Computed values

hybrid DFT (HSE06) gives 6H-BaTcO3 a computed minimum vertical gap between the valence and conduction bands of 3.00 eV.

hybrid DFT (HSE06) gives KNa3Mg4F12 (space group Pm) a computed minimum vertical gap between the valence and conduction bands of 9.13 eV.

hybrid DFT (HSE06) predicts that HgZn3Se4 (space group Pmn21) has a computed minimum vertical gap between the valence and conduction bands of 1.61 eV, a computed electronic band gap Eg with SOC included of 1.48 eV, a density ρ of 6.01 g/cm3 and an energy relative to the most stable decomposition products of 10 meV/atom.

hybrid DFT (HSE06) predicts that AgHg2AlSe4 (space group #121) has a computed minimum vertical gap between the valence and conduction bands of 0.99 eV.

hybrid DFT (HSE06) gives zinc-blende BeS a computed minimum vertical gap between the valence and conduction bands of 6.79 eV.

hybrid DFT (HSE06) predicts that AgNbF6 (space group R-3) has a computed minimum vertical gap between the valence and conduction bands of 4.43 eV.

hybrid DFT (HSE06) predicts that Y3VO6 (space group #148) has a computed minimum vertical gap between the valence and conduction bands of 3.11 eV.

hybrid DFT (HSE06) predicts that La2ZnPtO6 (space group P21/c) has a computed minimum vertical gap between the valence and conduction bands of 3.35 eV.